Calculated properties

r²SCAN+rVV10 gives HfCp(NMe2)3 adsorbed on bare β-Ga2O3(010) (coverage 0.73 per nm², intact) (remark: partly dissociated, with a bond stretched by over 18%; the surface is metastable, as it has a lower form; a bond of the surface opens) a largest change in Hf-C bond length on adsorption of 1.712 Å, a largest change in Hf-N bond length on adsorption of 0.462 Å and a largest change in C-N bond length on adsorption of 0.051 Å.